First-principles data

r2SCAN on HSE06 geometries run on Si2N2O (space group Cmc21, #36), C(N)–O(N), charge +1, spin 1/2, about C1 symmetry, nucleus: O with 2 Si at 1.61 to 1.63 Å, 2.76 Å from the atom with the most spin finished: ¹⁷O quadrupole coupling constant = -4.90 MHz, site spin magnetisation (Voronoi-cell integration) = 0.023 electrons
PBEsol on HSE06 geometries run on c-In2O3, Mg(In)–Sn(In), charge +1, spin 1/2, on the In site with 6 O at a mean 2.18 Å and the In site with 6 O at a mean 2.19 Å, about C1 symmetry, nucleus: O with 1 Mg at 2.09 Å and 3 In at 2.20 to 2.25 Å, 2.55 Å from the atom with the most spin finished: ¹⁷O A_iso = -18.5 MHz, anisotropic part b of the ¹⁷O hyperfine interaction (A∥ = a_iso + 2b) = -33.6 MHz, ¹⁷O quadrupole coupling constant = -3.08 MHz, site spin magnetisation (Voronoi-cell integration) = 0.217 electrons
r2SCAN molecular dynamics run on molybdenum (110) with 0.5 monolayer of adsorbed oxygen in threefold hollow sites, forming a (2×1) superstructure, one impact of a neutral 50 eV Ar atom, incident at 75° from the normal, on a line that passes 1.74 Å from O 1.1 Å above the top and 1.92 Å from O 1.1 Å above the top, slab at 0 K (remark: one trajectory, not a mean) finished: kinetic energy of the retained atoms at the end of the 226 fs run = 4.22 eV, potential energy change at the end of the simulation (226 fs) = 4.43 eV, energy dissipated by the damping representing the surrounding solid by the end of the 226 fs run = 2.61 eV
ωB97X-D3(BJ) run on gas-phase complex formed between Al(CH3)3 and (CH3)2NNH2 before protolysis releases CH4 and leaves Al(CH3N(CH3)NH)(CH3)2, singlet finished: Al–C separation for the bond that undergoes scission in the reaction = 1.98 Å, Al-C MBO (bond broken on reaction) = 1.03, H–N separation for the bond that undergoes scission in the reaction = 1.02 Å, H-N MBO (bond broken on reaction) = 0.97, r(Al–N) for the bond made in the reaction = 2.06 Å, aluminum-nitrogen bond order from Mayer analysis for the bond that the reaction forms = 0.49